First-principles data

r2SCAN+D3(BJ) run on Mg2Cd2TeS3 (Cm) (remark: doubtful: it includes the strain energy of another functional's geometry) finished: formation energy referenced to the Cm phases of MgCdS2 and MgCdTe2 = 32.88 meV/atom
PET-MAD-S 1.6 (machine-learned potential) run on ordered Mg0.5Cd0.5Te0.5S0.5 (Cm, #8) finished: formation energy referenced to the Cm phases of MgCdS2 and MgCdTe2 = 15.85 meV/atom
r2SCAN0 run on ordered Mg0.5Cd0.5Te0.75S0.25 (Cm, #8) finished: formation energy referenced to the Cm phases of MgCdS2 and MgCdTe2 = 12.79 meV/atom